Crystal & Case & Functional & Remark & Result \\
\hline
O2_ads → 2 O_ads on Ir(111) (CO precoverage = 7.8 nm⁻²) & in-plane cell area 1.03 nm² & harmonic transition-state theory on optB88-vdW//rev-vdW-DF2 & the same calculation in rev-vdW-DF2 missed its lab check on clean surfaces' barriers & 200 °C forward rate constant, log10(k/s⁻¹) 11.7; 300 °C forward rate constant, log10(k/s⁻¹) 11.9; 400 °C forward rate constant, log10(k/s⁻¹) 12.1; log10(k_rev/s⁻¹) at 300 °C, per site at unit coverages -6.7 \\
the reaction Rh(acac)(cod)* → Rh(acac)* + cod* on Rh(211) precovered with 11.2 B per nm² & 1.78 nm² cell, acac: acetylacetonate, cod: 1,5-cyclooctadiene & harmonic transition-state theory on r²SCAN+rVV10//rev-vdW-DF2 & the same calculation in rev-vdW-DF2 missed its lab check on clean surfaces' barriers; the surface itself rearranges; the barrier may be far too high, as the path may not begin at the reactant's lowest pose; DFT didn't follow the whole path; the slab's lower magnetic state isn't used; may be too fast, as any rise to the separated fragments isn't counted & 200 °C forward rate constant, log10(k/s⁻¹) 5.3; 300 °C forward rate constant, log10(k/s⁻¹) 6.7; 400 °C forward rate constant, log10(k/s⁻¹) 7.7 \\